{"formula": "adlayer of CN on Al-terminated D023-ZrAl3(110)", "case": "1.47 nm² of surface per periodic cell", "xc": "optB88-vdW//rev-vdW-DF2", "remark": "not checked against measurements", "mean formation energy per adsorbate (0.7 per nm², against CH4(g), NH3(g) and H2(g)) [eV]": 1.79, "mean formation energy per adsorbate (2.7 per nm², against CH4(g), NH3(g) and H2(g)) [eV]": 1.81}
{"formula": "CH adlayer on the Al-terminated Ni2Al3 (10-11) facet", "case": "1.21 nm² of surface per periodic cell", "xc": "RPBE//rev-vdW-DF2", "remark": "not checked against measurements", "mean formation energy per adsorbate (0.8 per nm², against CH4(g) and H2(g)) [eV]": 0.41, "mean formation energy per adsorbate (4.1 per nm², against CH4(g) and H2(g)) [eV]": 0.54, "mean formation energy per adsorbate (5.0 per nm², against CH4(g) and H2(g)) [eV]": 0.77, "mean formation energy per adsorbate (5.8 per nm², against CH4(g) and H2(g)) [eV]": 0.93, "mean formation energy per adsorbate (8.3 per nm², against CH4(g) and H2(g)) [eV]": 1.26}
{"formula": "an adlayer of Al(CH3) on Al/Cu-terminated θ-CuAl2(101)", "case": "1.41 nm² cell", "xc": "rev-vdW-DF2", "remark": "not checked against measurements; at best metastable in rev-vdW-DF2", "mean formation energy per adsorbate (11.4 per nm², against Al(s), CH4(g) and H2(g)) [eV]": 0.60}